Within DFT-LDA, AlAuTi in F-43m, no. 216 is found to have a Poisson's ratio (Hill) of 0.308, a longitudinal sound speed in the polycrystalline material of 5.145 km s⁻¹, a transverse elastic wave velocity in the polycrystal of 2.711 km s⁻¹ and a Debye characteristic temperature from elastic data of 344.7 K.

Within PET-OMat-S (machine-learned potential), Zn6S5Te in Cm (+2% uniaxial strain along [010]) is found to have a V/N of 22 Å³/atom.